| crystal | system | method | remark | result |
|---|---|---|---|---|
| amorphous Al2O3 bearing 7.2 OH groups per square nanometer | C atom (bonded to 3 H and C; one of 3 alike) of intact adsorbed tBuOH, adsorbed at a surface density of 0.90 × 10¹⁴ per cm² | PBEsol ΔSCF on r²SCAN+rVV10 geometries | not checked against measurements; one small patch, and a learned potential made the glass; the surface is metastable, as it has a lower form | core-level C 1s binding-energy shift (relative to C bonded to 3 H and C in gaseous tBuOH) 0.27 eV |
| aminated (001)-oriented monoclinic HfO2 with surface densities of 3.8 nm⁻² for bridging NH2 and 3.8 nm⁻² for bridging OH | C atom (bonded to 3 H and C) of intact adsorbed acetic acid, adsorbed at a surface density of 0.95 × 10¹⁴ per cm² | r²SCAN ΔSCF on r²SCAN+rVV10 geometries | not checked against measurements; the surface is metastable, as it has a lower form; at best metastable, as a reacted form is lower; a bond of the surface opens | chemical shift ΔEb of the carbon 1s binding energy relative to carbon bonded to 3 hydrogen atoms and to carbon in AcOH vapour -1.86 eV; ΔBE_initial-state(C 1s) vs. C bonded to 3 H and C in AcOH(g) -0.46 eV; core-hole screening contribution to the C 1s binding energy shift with respect to C bound to 3 H and another C in gaseous AcOH -1.40 eV |
| bare CoSi2(111), ending in a Si-Co-Si trilayer | C atom (bonded to 3 F, and to Si of the surface) of intact adsorbed CF3, coverage 0.91 per nm² | r²SCAN ΔSCF on r²SCAN+rVV10 geometries | not checked against measurements; at best metastable, as a reacted form is lower | shift in C 1s core ionisation energy (binding energy plus adsorbate-free surface work function) relative to carbon attached to 4 H in CH4 gas 4.19 eV; C 1s binding-energy shift excluding final-state relaxation, with the pre-adsorption surface work function added (reference: C bonded to 4 H in gas-phase CH4) 7.24 eV; screening contribution to the C 1s binding energy shift with respect to C bound to 4 H in gaseous CH4, with the work function of the adsorbate-free surface added -3.05 eV |
| α-cristobalite SiO2(101) with 4.9 single silanols per nm² | C atom (bonded to 3 H and C; one of 3 alike) of intact adsorbed Y(MeCp)3, coverage 0.61 per nm² | r²SCAN ΔSCF on r²SCAN+rVV10 geometries | not checked against measurements | core-level C 1s binding-energy shift (relative to C bonded to 3 H and C in gaseous Y(MeCp)3) -0.45 eV; initial-state part of the C 1s shift (relative to C bonded to 3 H and C in gaseous Y(MeCp)3) 0.06 eV; final-state (screening) part of the C 1s shift (relative to C bonded to 3 H and C in gaseous Y(MeCp)3) -0.51 eV |
| SiO2/4H-SiC(11-20) | C atom (bonded to 4 Si at 1.85 to 2.12 Å; 3.0 Å from the defect's centre; 5.2 Å into the 4H-SiC from the interface) at a C vacancy (charge -2; 3.8 Å into the 4H-SiC from the interface) in a stack | PBEsol ΔSCF on HSE06 geometries | atoms' shifts narrowly missed their lab check; one small model of the interface | defect-induced shift in the C 1s binding energy of the same atom -1.27 eV; contribution of initial-state effects to the carbon 1s XPS shift compared with the same atom without the defect -1.06 eV; final-state (screening) contribution to the C 1s binding energy shift relative to the same atom in the defect-free structure -0.21 eV |
| bare Ge(100), with buckled dimers (p(2×2)) | C atom (in CH3; bonded to 3 H, and to Ge of the surface) of reacted InMe3 (split into C2H6In (on Ge) and CH3 (on Ge)), coverage 0.78 per nm² | r²SCAN ΔSCF on r²SCAN+rVV10 geometries | not checked against measurements; other products may be lower | C 1s XPS chemical shift vs. gas-phase In(CH3)3 (C bonded to 3 H and In) -0.76 eV; initial-state part of the C 1s shift (relative to C bonded to 3 H and In in gaseous InMe3) 1.04 eV; final-state (screening) part of the C 1s shift (relative to C bonded to 3 H and In in gaseous InMe3) -1.80 eV |
| pristine MgO(100) | C atom (in C2H6N; bonded to 3 H and N; one of 2 alike) of the adsorbed product of the step SiMe3(NMe2) → SiMe3* + NMe2*, adsorbed at a surface density of 0.71 × 10¹⁴ per cm² | r²SCAN ΔSCF on r²SCAN+rVV10 geometries | not checked against measurements; the product may have lower forms | ΔBE(C 1s) vs. C bonded to 3 H and 1 N in Me3SiNMe2(g) -2.23 eV; initial-state component of the C 1s chemical shift with respect to C with one N and 3 H neighbours in N,N-dimethyltrimethylsilylamine vapour -1.10 eV; final-state (relaxation) part of the C 1s binding-energy shift vs C bound to 3 H and one N in gaseous (dimethylamino)trimethylsilane -1.13 eV |
| bare Ru(0001) | C atom (bonded to 3 H and N; one of 3 alike) of intact adsorbed NMe3, coverage 0.99 per nm² | r²SCAN ΔSCF on r²SCAN+rVV10 geometries | not checked against measurements | core-level C 1s binding-energy shift (relative to C bonded to 3 H and N in gaseous NMe3, after adding the adsorbate-free surface's work function) -0.68 eV; initial-state part of the C 1s shift (relative to C bonded to 3 H and N in gaseous NMe3, after adding the adsorbate-free surface's work function) 1.89 eV; final-state (screening) part of the C 1s shift (relative to C bonded to 3 H and N in gaseous NMe3, after adding the adsorbate-free surface's work function) -2.57 eV |
| clean a-InGaZnO4 slab | C atom (in CHO2; bonded to H and 2 O) of reacted HCOOH (split into CHO2 (on In and Zn) and H (on O)), adsorbed at a surface density of 0.86 × 10¹⁴ per cm² | HSE06 ΔSCF on r²SCAN+rVV10 geometries | not checked against measurements; one small patch, and a learned potential made the glass; other products may be lower; less sure, as electrons probably drifted into a level that the hole pulls down | C 1s XPS chemical shift with respect to C bound to H and 2 O in gas-phase HCOOH -0.82 eV |
| clean NiSi(010) slab (Miller indices referred to the Pnma cell with b shortest) | C atom (bonded to 3 H and C; one of 3 alike) of intact adsorbed GaEt3, adsorbed at a surface density of 0.89 × 10¹⁴ per cm² | PBEsol ΔSCF on r²SCAN+rVV10 geometries | not checked against measurements; the thin slab distorts; the surface is metastable, as it has a lower form; partly dissociated, with a bond stretched by over 18%; at best metastable, as a reacted form is lower | ΔBE (C 1s, adsorbate-free surface WF added) vs. C bonded to 3 H and C in TEGa gas -1.48 eV |
| Mo(110) (clean surface) | C atom (bonded to H, 2 C and Co; one of 5 alike) of intact adsorbed CoCp2, adsorbed at a surface density of 0.89 × 10¹⁴ per cm² | r²SCAN ΔSCF on r²SCAN+rVV10 geometries | not checked against measurements; partly dissociated, with a bond stretched by over 18% | shift in C 1s core ionisation energy (binding energy plus adsorbate-free surface work function) relative to carbon attached to 4 H in CH4 gas -1.87 eV; C 1s binding-energy shift excluding final-state relaxation, with the pre-adsorption surface work function added (reference: C bonded to 4 H in gas-phase CH4) 2.37 eV; screening contribution to the C 1s binding energy shift with respect to C bound to 4 H in gaseous CH4, with the work function of the adsorbate-free surface added -4.24 eV |
| baddeleyite (ZrO2) | substitutional chlorine on the oxygen site paired with substitutional carbon on the oxygen site, charge -1, on the O site with 4 Zr at 2.15 to 2.27 Å and the O site with 3 Zr at 2.05 to 2.16 Å, atom: C with 4 Zr at 2.14 to 2.19 Å and 2 O at 2.72 to 2.76 Å, part of the defect | HSE06 ΔSCF on r²SCAN geometries | such values missed their lab check | C 1s binding energy minus that of interstitial carbon in charge state +4 -12.01 eV |